Calculated properties

complex of one oxygen vacancy and 2 fluorine atoms near the a-SiO2/a-InGaZnO4 interface (distance from interface 1 into the amorphous InGaZnO4: 0.8 Å) was studied in HSE06 (remark: one site in one model; a lower structure may be missing; not checked against measurements), where its BE (positive if bound) vs. 2 separate interstitial F 3.8 Å into a-SiO2, EF at the a-InGaZnO4 gap centre equals 3.60 eV and its BE (positive if bound) vs. 2 separate interstitial F 3.8 Å into a-SiO2, EF set at the a-InGaZnO4 CBM equals 3.60 eV.